DFT results

DFT-r2SCAN predicts that In1 Mg4 Zn2 [R-3m, no. 166] has an electrons per atom (filled shells, Zn 3d) of 10, a band centre from the Fermi level (filled shells, Zn 3d) of -7.65 eV, an electrons per atom (filled shells, In 5s) of 1.7, a band centre from the Fermi level (filled shells, In 5s) of -5.93 eV, an electrons per atom (filled shells, In 5p) of 3.7 and a band centre from the Fermi level (filled shells, In 5p) of -3.03 eV.
DFT-r2SCAN predicts that Rh2 Sn1 Zr1 [I4/mmm, no. 139] has an electrons per atom (filled shells, Rh 4d) of 8.4, a band centre from the Fermi level (filled shells, Rh 4d) of -3.07 eV, an electrons per atom (filled shells, Zr 4d) of 3.0, a band centre from the Fermi level (filled shells, Zr 4d) of -3.26 eV, an electrons per atom (filled shells, Sn 5s) of 1.3 and a band centre from the Fermi level (filled shells, Sn 5s) of -8.89 eV.
DFT-r2SCAN gives Hf2 Rh1 Zn1 [P4/mmm, no. 123] a unscreened plasma energy of free electrons of 4.48 eV, a least unscreened plasma energy over polarisations of 4.08 eV, a lowest plasmon of 13.61 eV, a sunlight absorbed by an opaque piece of 43 %, a daylight through a 10 nm film of 24 % and a width of hyperbolic range of 0.00 eV.
DFT-r2SCAN gives Ag1 Au1 Cs2 H6 [I4/mmm, no. 139] a calculated least direct gap of 2.84 eV and a calculated band gap with spin-orbit coupling of 2.68 eV.
DFT-r2SCAN predicts that Fe4 Ge6 Sr1 [I-42m, no. 121] has a density of 6.91 g/cm³.
DFT-HSE06 predicts that Na1 O4 Ru1 Sr1 [I4mm, no. 107] has a calculated band gap of 1.9 eV.
DFT-r2SCAN predicts that LaPd2BiAs [P4/nmm] has a colour CIELAB (L*) of 75, a colour CIELAB (a*) of -4, a colour CIELAB (b*) of 3 and a colour CIELAB (C*) of 5.
r2SCAN+U shifted to the HSE06 gap predicts that Mn4 O24 P7 [P-1, no. 2] has a calculated onset above band gap of 0.06 eV, an onset of direct absorption at 10 per μm of 3.07 eV, a direct absorption at 589 nm of 0.00 per μm and an efficiency of an ideal solar cell 0.5 μm thick by direct absorption of 16.5 %.
r2SCAN+rVV10 predicts that I1 Pb2 S4 U1 [C2/m, no. 12] has a volume of 28 Å³ per atom.
DFT-r2SCAN predicts that P7 Ru12 Sr2 [P-6, no. 174] has an interband ε2 (3 eV) of 16 and an interband ε2 (5 eV) of 7.9.
DFT-r2SCAN gives CaAl2Sb2O7 [R32] an energy above hull of 54 meV/atom, a cohesive energy of 5.36 eV/atom, a density of 4.10 g/cm³ and a formation energy with spin-orbit coupling of -2.501 eV/atom.
DFT-HSE06 predicts that ordered NaGe₀.₅Si₀.₅S₂ [Pmn2₁, no. 31] has a calculated least direct gap of 3.17 eV and a calculated band gap with spin-orbit coupling of 3.00 eV.
DFT-HSE06 gives CsRbPuBr6 [P-31c] a calculated band gap of 2.2 eV.
DFT-r2SCAN gives Ag2 S4 Sb1 Y1 [P2/m, no. 10] a bulk modulus of 69 GPa.
r2SCAN+rVV10 predicts that C₃₂H₁₆Cl₂GeN₈ [P-1, no. 2] has an electron density of states mass of 4.4 m_e, an effective density of conduction states at 300 K of 2.3e+20 per cm³, a distance to the next conduction band of 0.03 eV, a hole mass of 2.2 m_e, a hole density of states mass of 2.2 m_e and an effective density of valence states at 300 K of 8.2e+19 per cm³.
DFT-r2SCAN predicts that SrCrMnP2 [I-4m2] has a log moment slope with log volume of 0.50 and a hydrostatic bulk modulus of 57.4 GPa.
r2SCAN+rVV10 predicts that Eu1 K1 P1 S4 [P2₁/m, no. 11] has a magnetisation of 0.47 T.
DFT-r2SCAN gives SrHoSi4N7 [P63mc] a hole mass (in the ab plane) of 5.9 m_e and a hole mass (along c) of 0.81 m_e.
DFT-HSE06 gives Ba2 O6 Pa1 Tl1 [C2/m, no. 12] a calculated least direct gap of 4.12 eV, a calculated band gap with spin-orbit coupling of 3.67 eV and a calculated least direct gap with spin-orbit coupling of 3.94 eV.
DFT-r2SCAN gives ZrIrAl5 [P4/mmm] a mean Bader charge (Zr) of 0.99 e, a mean Bader charge (Ir) of -5.11 e and a mean Bader charge (Al) of 0.82 e.
r2SCAN+U shifted to the HSE06 gap predicts that betaII-lithium iron orthosilicate has a refractive index at 589 nm (along a) of 1.72, a refractive index at 589 nm (along b) of 1.72 and a refractive index at 589 nm (along c) of 1.73.
r2SCAN+rVV10 gives cubic molybdenum(VI) fluoride a distance to the next valence band of 0.00 eV.
DFT-r2SCAN gives Al1 Hf4 S8 [F-43m, no. 216] a states at the Fermi level of 0.32 per eV per atom.
DFT-r2SCAN predicts that Al6 Ca2 Pd1 [P-3m1, no. 164] has a permittivity at 633 nm (ε1) of -7.3 and a permittivity at 633 nm (ε2) of 17.